| crystal | case | method | remark | result |
|---|---|---|---|---|
| SiO2 (amorphous, surface OH: 4.1 nm⁻²) | band of the rock of CH3 bonded to Si (the 2nd highest in wavenumber of 3 such; one mode per cell) at the reacting site after the step O-H* + SiMe3Cl → O-SiMe2Cl* + CH4, 1.5 nm² surface cell | rev-vdW-DF2 | not checked against measurements; one small patch, and a learned potential made the glass; the product may have lower forms | infrared intensity (per cell, field normal to the surface) 0.1 km/mol |
| otherwise clean Si(001)-(2×1) surface | band of the wag of SiH2 bonded to two Si (one mode per cell) at the reacting site before the step SiH2* → Si* + H2(g) (bridging the two atoms of one dimer (Si and Si)), 2.4 nm² surface cell | PBEsol | not checked against measurements; rough, from few k-points | infrared intensity (per cell, summed over both in-plane directions) 16 km/mol |